{"formula": "BaAl2HfO6", "sg": "R32", "xc": "AM05", "calculated E_g [eV]": 3.20}